Calculated properties

Compound & Space group & Case & Functional & Result \\
\hline
monoclinic TaNbN2 & Pm & -2% biaxial strain parallel to (001) & DFT-PBE & density of electronic states g(E) within roughly 0.4 eV on either side of the Fermi level 0.098 states/eV per atom; total energy per atom referenced to zero strain 21.22 meV per atom; average in-plane stress (tensile positive) -15.98 GPa \\
rhombohedral SbAuS3 & R3c & under 0.5 GPa & DFT (LDA) & total DOS at the Fermi energy 0.547 states/eV per atom \\